Calculations on cubic Fe2Al3Si [Fd-3m, No. 227] with LDA yield an average DOS within approximately ±0.4 eV of the Fermi level of 0.586 states/eV per atom.